{"compound": "magnesium zinc selenide (Mg6ZnSe7)", "space_group": "R-3m, no. 166", "method": "MACE-MPA-0 (machine-learned potential)", "bulk modulus B0 [GPa]": 63}
{"compound": "Nb6AlSiC4", "space_group": "P-6m2, no. 187", "method": "PET-MAD-S 1.6 (machine-learned potential)", "bulk modulus B0 [GPa]": 201}
{"compound": "Cd6Se5Te", "space_group": "Cm, no. 8", "method": "Stillinger-Weber (force field)", "bulk modulus B0 [GPa]": 51}
{"compound": "bcc wolfram", "method": "DFT (PBEsol)", "bulk modulus B0 [GPa]": 324, "measured": "bulk modulus 323 GPa (bcc)"}
{"compound": "CeCuGeH", "space_group": "P-3m1, no. 164", "system": "same cell size and shape as CeCuSnH", "method": "DFT (PBE)", "bulk modulus B0 [GPa]": 44}
{"compound": "intermetallic Cr3MnGaIn", "space_group": "P4mm, no. 99", "method": "PET-OMat-S (machine-learned potential)", "bulk modulus B0 [GPa]": 131}
{"compound": "hafnium zirconium niobium nitride (Hf4ZrNbN6)", "space_group": "P3m1, no. 156", "method": "PET-OMat-S (machine-learned potential)", "bulk modulus B0 [GPa]": 253}
{"compound": "ordered AlSb0.25As0.75", "space_group": "P-43m, no. 215", "method": "DFT (PBEsol)", "bulk modulus B0 [GPa]": 67}
{"compound": "PbS", "space_group": "P63/mmc", "method": "DFT (r2SCAN)", "bulk modulus B0 [GPa]": 59, "measured": "PbS (Fm-3m): bulk modulus 52.8 GPa"}
{"compound": "Co (cobalt metal)", "space_group": "I4/mmm, no. 139", "method": "EAM (force field)", "remark": "doubtful: it relaxed to a cell whose proportions differ from the given one's by over 8%", "bulk modulus B0 [GPa]": 203, "measured": "Co (hcp, P63/mmc): bulk modulus 190 GPa (polycrystal)"}
{"compound": "Zr2SnGeO8", "space_group": "I-42m, no. 121", "method": "DFT (PBE)", "bulk modulus B0 [GPa]": 185}
{"compound": "lead tin sulfide (PbSn4S5)", "space_group": "I4/mmm, no. 139", "method": "DFT (PBEsol)", "bulk modulus B0 [GPa]": 61}